DFT results

TASK predicts that Co3Rh5 [P4/mmm] (lattice parameters set to Co3Pd5 values) has a DOS within ~0.2 eV of EF of 0.961 states/eV per atom, a spin polarisation near the Fermi level of -50.56 % and a largest on-site spin moment of 2.269 Bohr magnetons.

r2SCAN+D3(BJ) predicts that Bi4As4Se8TeS3 [Pm] has a directionally averaged hole effective mass (harmonic mean) of 0.242 m_e.